DFT results

We ran DFT (PBEsol) on Rh solute substituting for Ir at the edge dislocation with Burgers vector 1/2⟨110⟩ in cubic iridium (Ir) [Fm-3m, #225] (Burgers vector 1/2⟨110⟩, line along ⟨112⟩, glide plane (111), one defect per 9.4 Å of line) and found that its shortest interatomic distance to Rh in the bulk crystal is 2.71 Å and its Lowdin charge of Rh, bulk is 0.14 e.

We ran DFT (r2SCAN) on one additional Rh atom in an H-free amorphous SiOC network with 9% C (charge +3, mean over cells' lowest sites) (remark: this method missed its lab check; the glass is a bond-switching model) and found that its distance from Rh to its nearest neighbor is 1.97 Å.

We ran DFT (r2SCAN) on an extra Rh atom in amorphous sp²-bonded BN (charge +2, mean over cells' lowest sites) (remark: this method missed its lab check; the glass is a bond-switching model) and found that its distance from Rh to its nearest neighbor is 2.03 Å.

We ran DFT (r2SCAN) on rhodium interstitial in amorphous Y2Si2O7 (charge +1, mean over cells' lowest sites) (remark: this method missed its lab check; a learned potential made the glass) and found that its distance from Rh to its nearest neighbor is 2.04 Å.

When an interstitial Rh atom in low-density a-SiO2 (charge +2, mean over cells' lowest sites) is calculated with DFT (r2SCAN) (remark: this method missed its lab check; the glass is a bond-switching model), the distance from Rh to its nearest neighbor is 2.05 Å.